| Formula | Space group | Case | Theory | Result |
|---|---|---|---|---|
| beta-NaFeO2-type zinc germanium nitride | - | - | r²SCAN | lattice contribution to the thermal conductivity at 300 K, maximized over direction (Boltzmann equation, r2SCAN functional) 66.30 W/mK |
| ErRh2B2C | I4/mmm | - | GGA-PBEsol | volumetric mass density 9.44 g/cm3; decomposition energy (negative if stable) 34 meV per atom; DOS at the Fermi level 0.34 per eV per atom |
| GaGeO3 | P-31m, #162 | - | PBEsol, with HSE06's band energies | n-type weighted mobility μn(md*/m0)^(3/2) 39 cm² V⁻¹ s⁻¹; mobility of electrons parallel to the crystallographic c axis 240 cm² V⁻¹ s⁻¹ |
| Zn4Te3Se | P-43m, #215 | (331) surface | r²SCAN | surface formation energy 0.44 J/m2 |
| Mg2In2S5 | P-3m1, #164 | - | HSE06 | calculated bandgap energy 2.15 eV |
| tetragonal spinel trimanganese tetroxide | - | - | HSE06 | calculated smallest valence-to-conduction band separation at the same k-point 2.81 eV |
| ZnCr2Te4 | Fd-3m, #227 | - | r²SCAN+rVV10 | volumetric mass density 6.19 g/cm3; decomposition energy (negative if stable) -3 meV per atom; cohesive energy (E_coh) 3.22 eV/atom; DOS at the Fermi level 0.02 per eV per atom |
| Pr4SnTe3 | I4/mmm | (100) surface | r²SCAN | surface formation energy 0.49 J/m2 |